The reaction [C4H10O3Si]H* + Hf(NMe2)4 → [C4H10O3Si]Hf(NMe2)3* + HNMe2 (Hf(NMe2)4 = tetrakis(dimethylamido)hafnium) at a full inhibitor layer of butyltrihydroxysilane (bound by Si(nBu)(OH)3 + NH2* → SiC4H11O3* + NH3; 3.4 per nm²) on amorphous Si3N4 with 4.3 NH2 and 4.3 NH per nm² (1.16 nm² cell, gas at 10 Pa) was studied in transition-state theory on ωB97M-V//r²SCAN+rVV10 (remark: not checked against measurements; its edge-sharing tetrahedra may be unusually reactive; one patch of a glass that a learned potential made; the slab has a lower form; with estimated vibrations), where its Arrhenius activation energy of the surface reaction starting from the adsorbed state at 250 °C equals 0.49 eV, its log10(k/s⁻¹) from the adsorbed state at 250 °C equals 3.7, its lg(k_rev/s⁻¹), T = 250 °C equals 1.4 and its log10 of the reaction probability at 250 °C equals -7.6.
The reaction O-H* + HfCp(NMe2)3 → O-Hf(C5H5)(NMe2)2* + HNMe2 (HfCp(NMe2)3 = (cyclopentadienyl)tris(dimethylamido)hafnium) at a full inhibitor layer of benzotriazole (bound by benzotriazole + OH* → C6H4N3* + H2O; 2.1 per nm²) on amorphous SiO2 with 4.1 OH per nm² (1.45 nm² cell, gas at 10 Pa) was studied in transition-state theory on rev-vdW-DF2//r²SCAN+rVV10 (remark: not checked against measurements; from a constrained structure, not a true saddle; one patch of a glass that a learned potential made; the slab has a lower form; the top may be a constrained point on the way into the layer; with estimated vibrations), where its Arrhenius activation energy of the surface reaction starting from the adsorbed state at 250 °C equals 0.47 eV, its log10(k/s⁻¹) from the adsorbed state at 250 °C equals 7.6, its lg(k_rev/s⁻¹), T = 250 °C equals 5.3 and its log10 of the reaction probability at 250 °C equals -3.9.
The reaction Mo(NtBu)2(NMe2)2 → Mo(NtBu)2(NMe2)* + NMe2* (Mo(NtBu)2(NMe2)2 = bis(tert-butylimido)bis(dimethylamido)molybdenum) at a full inhibitor layer of acetic acid (bound by AcOH → C2H3O2* + ½ H2; 7.4 per nm²), less one molecule per cell, on clean tungsten (110) surface (A = 1.48 nm², P = 10 Pa) was studied in transition-state theory on rev-vdW-DF2//r²SCAN+rVV10 (remark: not checked against measurements; from a constrained structure, not a true saddle; the inhibitors move aside, over an unknown barrier; with estimated vibrations), where its Arrhenius activation energy of the surface reaction starting from the adsorbed state at 250 °C equals 4.69 eV, its log10(k/s⁻¹) from the adsorbed state at 250 °C equals -35.9 and its log10 of the reaction probability at 250 °C equals -51.9.